[PBEsol] SnSi4C2Ge3 (space group Cm, no. 8), Bi-on-Si substitution (next to 2 C), sublattice concentration 1/12: DOS within ~0.4 eV of EF = 0.179 states/eV per atom
[HSE06] SrAuZn11 (space group P-1), neutral Zn vacancy (next to 10 Zn), 26-atom cell: DOS within ~0.4 eV of EF = 0.291 states/eV per atom
[r²SCAN] Rb2TeCl6 (space group I4/m), Sb substituting for Te, 1 in 4: lattice parameter along the a axis = 7.258 Å, length of lattice vector c = 10.28 Å, average distance from the dopant site to its 6 nearest neighbors = 2.516 Å, lattice volume change on a per-atom basis = -0.761 %
[HSE06] CdBeGe2As4 (space group I-4, no. 82): theoretical largest energy gap near the Fermi level = 1.016 eV, theoretical energy separation between the highest filled and lowest empty states = 1.016 eV